Calculated properties

r²SCAN gives a Zn atom (bonded to 4 O; 3.76 Å from the defect) at interstitial H (charge +1; as a hydroxyl; nearest metals Zn at 2.4 Å, Zn at 2.5 Å, In at 2.7 Å, Ga at 2.7 Å and Zn at 2.8 Å) in InGaZnO4 (amorphous, quench rate = 3 K/ps) (remark: such values missed their lab check; a learned potential made the glass; includes a lasting rearrangement of the glass) a C_Q (e²qQ/h) of ⁶⁷Zn of -9.7 MHz and an asymmetry parameter η of the electric field gradient tensor of 0.35.